Computed values

G0W0@ωB97X-D3(BJ)//ωB97X-D3(BJ) predicts that gaseous ZrF4(py) (name: tetrafluoro(pyridine)zirconium) (remark: not checked against measurements) has an IE of occupied level 19, numbered from the top with degenerate levels merged of 26.3 eV, an IE of occupied level 20, numbered from the top with degenerate levels merged of 30.3 eV, an IE of occupied level 21, numbered from the top with degenerate levels merged of 34.4 eV, an IE of occupied level 22, numbered from the top with degenerate levels merged of 35.5 eV and an IE of occupied level 23, numbered from the top with degenerate levels merged of 39.5 eV.
r2SCAN with a full core hole predicts that an O atom (neighbours Zn at 1.98 Å (which has 6 O), Zn at 2.00 Å (4 O), In at 2.17 Å (5 O), In at 2.18 Å (6 O)) in amorphous InGaZnO4 quenched at 270 K/ps (quenched sample no. 7, free of defects, convolved with a 1 eV broadening function, energies calibrated on the observed peak of ZnO) (remark: such values missed their lab check; a learned potential made the glass) has a rising-edge energy at 0.25 Mb in the O K-edge absorption spectrum of 532.06 eV, a center of gravity of the O K-edge absorption from 528 to 548 eV of 538.43 eV, a position of the 1st of 3 absorption peaks at the O K edge of 535.2 eV, a position of the 2nd of 3 oxygen K-edge absorption peaks of 540.3 eV and an energy of the 3rd of 3 peaks in the O K-edge XAS spectrum of 545.8 eV.
rev-vdW-DF2 gives SiH3Cl on the Si-terminated RhSi(011) surface (MnP type, axes b < a < c) with a precoverage of 10.1 F per nm² (in-plane cell area 1.58 nm²) (remark: the surface itself rearranges; the layer rearranges into a lower form than its reference; an adsorbed state may be short-lived; the layer has a lower arrangement that the search missed; may include a further rebuilding of the surface) a shortest Cl–Rh bond length between adsorbate and surface of 2.72 Å, a Si-H bond length of the adsorbed species of 1.48 Å and a Si-Cl bond length of the adsorbed species of 2.13 Å.
r2SCAN+rVV10 predicts that Y,Gd-codoped polar orthorhombic (Pca2_1) ZrO2 with Y on 3.12% and Gd on 3.12% of the cation sites and compensating vacancies on 1.56% of the O sites (fully relaxed Zr30YGdO63 supercell, one special quasi-random structure) has an average clamped static dielectric constant of 25.3, an ε11^S (static, a = long axis) of 21.3, a κ along b (static, fixed strain) of 26.4 and a static dielectric constant along the polar c axis at fixed strain of 28.3.